{"compound": "PdSiS3", "space_group": "C2/m", "method": "r2SCAN+rVV10", "calculated density [g cm⁻³]": 3.696, "average nearest-neighbor distance [angstrom]": 2.179, "lattice constant a [angstrom]": 14.01, "lattice parameter b [angstrom]": 3.403, "cell length c [angstrom]": 9.082, "β (conventional cell) [°]": 106.8}